{"formula": "HgAlInTe₄", "sg": "C2", "xc": "PBEsol+D3", "energy of mixing from HgAl2Te4 and HgIn2Te4 in the I-4 structure [meV/atom]": -6.244}